ordered Cd0.5Zn0.5Te [P-4m2] by LDA → lowest zone-centre optic mode frequency (negative when imaginary) 44.35 cm⁻¹
P (phosphorus), two-dimensional crystal by RPBE → electron affinity (EA) 3.98 eV
MgI2 (magnesium iodide), two-dimensional crystal by PBE+D3(BJ) → average electron effective mass 0.88 m0
HgTlPt2Mg2Si2 [P3m1], biaxially strained by +0.8% in the (0001) plane by SevenNet-l3i5 (machine-learned potential) → strain energy 1.100 meV per atom, mean in-plane normal stress in the tension-positive convention 1.083 GPa
ZrCdMgGeO6 [R3] by r²SCAN → E_f -2.52 eV/atom
In2ZnAg2S5 [P3m1] by optB88-vdW → DOS near EF (about ±0.4 eV) 0.339 states/eV per atom
AlGa6N7 [C2/m] by LDA (remark: doubtful: it includes the strain energy of another functional's geometry) → E_f -0.72 eV/atom
InSc5N6 [P2/m], +2.4% biaxial (001) strain at constant perpendicular cell length by PBEsol → calculated direct gap Eg,dir 0.421 eV
FeCo [Cmm2], +4.5% biaxial (010) strain at constant perpendicular cell length by MEAM (force field) → strain energy 61.02 meV per atom, mean in-plane normal stress in the tension-positive convention 16.79 GPa
In2SeS [P-6m2], -1.5% biaxial strain in the (0001) plane by PBE+D3(BJ) → strain energy 3.412 meV per atom, mean in-plane normal stress in the tension-positive convention -1.299 GPa
Lu4Sb2O [I4/mmm] by PBE → lattice constant a 4.364 Å, unit-cell edge length c 16.88 Å, density ρ 9.908 g cm⁻³, mean distance to the closest neighbouring atom 2.678 Å
Al2GaIn2P5 [R3m], biaxially strained by -0.5% in the (10-10) plane by PBEsol → average electron effective mass 0.14 m0